Simulation summary

* intermetallic BaCaCu (space group P4/nmm): DFT (PBEsol) lowest optical phonon at the zone centre (negative if imaginary) 30.28 cm⁻¹, resistivity from phonons at 300 K (in the basal plane) 43.66 μΩ cm, resistivity from phonons at 300 K (along c) 53.74 μΩ cm, electron-phonon coupling constant λ 0.500, electrons' mean free path at 300 K 4.060 nm
* Hg2Cd2Se3Te (space group Pm), -1.5% biaxial strain in the (100) plane: Stillinger-Weber (force field) lowest optical phonon at the zone centre (negative if imaginary) 51.09 cm⁻¹
* HfGeO4 (space group Cmmm), +2% biaxial strain in the (001) plane: r2SCAN meta-GGA lowest optical phonon at the zone centre (negative if imaginary) 149.6 cm⁻¹
* zinc lead fluoride ZnPbF6 (space group R-3): r2SCAN meta-GGA lowest optical phonon at the zone centre (negative if imaginary) 118.6 cm⁻¹, mean electronic relative permittivity 2.689, long-wavelength refractive index (mean over directions) 1.640
* intermetallic Ca2Mg3Pd (space group R-3m): DFT (PBEsol) lowest optical phonon at the zone centre (negative if imaginary) 46.44 cm⁻¹, resistivity from phonons at 300 K (in the basal plane) 14.84 μΩ cm, resistivity from phonons at 300 K (along c) 13.73 μΩ cm, electron-phonon coupling constant λ 0.282, electrons' mean free path at 300 K 10.27 nm
* Li3TaSe3S (space group Cm): DFT (PBEsol) lowest optical phonon at the zone centre (negative if imaginary) 51.68 cm⁻¹, mean electronic relative permittivity 4.861, long-wavelength refractive index (mean over directions) 2.205
* ZrPt2S2Se4 (space group P3m1), +4.5% shear strain between [11-20] and [1-100]: rVV10 lowest optical phonon at the zone centre (negative if imaginary) 23.63 cm⁻¹
* stannite Cu2HgGeS4 (space group I-42m), -2.25% uniaxial strain along [110]: DFT-LDA lowest optical phonon at the zone centre (negative if imaginary) 45.60 cm⁻¹